Calculated properties

| formula | space group | case | theory | E_bind (positive = bound) for Fermi energy at the valence band edge [eV] | E_bind (positive = bound) for Fermi energy at mid-gap [eV] |
|---|---|---|---|---|---|
| molybdenite (MoS2) | P63/mmc | Cl on the S site complexed with Se on the S site (Cl_S–Se_S) | HSE | 0.00 | 0.00 |